Computed values

Within DD-r2SCAN, Ta diffusing interstitially in θ-Al2O3 (space group C2/m, monoclinic) (path: the lowest for long-range travel along one line, charge +2) (remark: a rival form or path lies close; not checked against measurements) is found to have a migration volume (positive if pressure raises the barrier) of 0.2 Å³.

Within PBEsol, Vac_Ta-mediated Zn_Ta diffusion in body-centered cubic Ta (path: the lowest for long-range travel) (remark: a rival form or path lies close; this method missed its lab check) is found to have a migration volume (positive if pressure raises the barrier) of 0.4 Å³, a biaxial strain sensitivity of the activation energy for migration, (110) plane, tension positive, signed minimum over orientations of -49 meV/%, a strain derivative of the migration barrier for biaxial strain in the (110) plane (tensile positive), maximum over orientations of 38 meV/% and a strain derivative of the migration barrier for uniaxial stress along [100] (tensile strain positive) of -1 meV/%.

Within r²SCAN, Ar diffusing interstitially in zinc-blende GaAs (path: the lowest for long-range travel, charge 0) (remark: this method missed its lab check) is found to have a migration volume (positive if pressure raises the barrier) of 4.8 Å³, a biaxial strain sensitivity of the activation energy for migration, (001) plane, tension positive, signed minimum over orientations of -33 meV/%, a strain derivative of the migration barrier for biaxial strain in the (001) plane (tensile positive), maximum over orientations of -21 meV/%, a minimum strain derivative of the migration barrier over orientations, uniaxial stress along [110] (tensile strain positive) of -57 meV/% and a largest (most positive) strain coefficient of the migration energy among orientations, under uniaxial tension along [110] of 36 meV/%.

Within r²SCAN, Br migration by the interstitial mechanism in rutile SnO2 (space group P42/mnm) (path: the lowest for long-range travel along one line, charge +1) (remark: a rival form or path lies close; not checked against measurements) is found to have a migration volume (positive if pressure raises the barrier) of -0.8 Å³, a strain derivative of the migration barrier for biaxial strain in the (001) plane (tensile positive) of -94 meV/%, a minimum strain derivative of the migration barrier over orientations, uniaxial stress along [100] (tensile strain positive) of -56 meV/% and a largest (most positive) strain coefficient of the migration energy among orientations, under uniaxial tension along [100] of 18 meV/%.

B diffusing interstitially in A-type La2O3 (path: the lowest for long-range travel within one plane, charge -1) was studied in r²SCAN (remark: a change of spin could lower the barrier; a rival form or path lies close; not checked against measurements), where its migration volume (positive if pressure raises the barrier) equals -13.3 Å³.

As diffusing interstitially in c-BN (path: the lowest for long-range travel, charge -1) was studied in HSE06 (remark: a rival form or path lies close; not checked against measurements), where its migration volume (positive if pressure raises the barrier) equals 0.2 Å³, its biaxial strain sensitivity of the activation energy for migration, (001) plane, tension positive, signed minimum over orientations equals -234 meV/%, its strain derivative of the migration barrier for biaxial strain in the (001) plane (tensile positive), maximum over orientations equals 274 meV/%, its minimum strain derivative of the migration barrier over orientations, uniaxial stress along [110] (tensile strain positive) equals -169 meV/% and its largest (most positive) strain coefficient of the migration energy among orientations, under uniaxial tension along [110] equals 172 meV/%.

Within HSE06, Sb diffusing interstitially in 3C-GaP (path: the lowest for long-range travel, charge +1) (remark: a rival form or path lies close; not checked against measurements) is found to have a migration volume (positive if pressure raises the barrier) of -3.8 Å³, a biaxial strain sensitivity of the activation energy for migration, (001) plane, tension positive, signed minimum over orientations of 14 meV/%, a strain derivative of the migration barrier for biaxial strain in the (001) plane (tensile positive), maximum over orientations of 29 meV/%, a minimum strain derivative of the migration barrier over orientations, uniaxial stress along [110] (tensile strain positive) of -73 meV/% and a largest (most positive) strain coefficient of the migration energy among orientations, under uniaxial tension along [110] of 86 meV/%.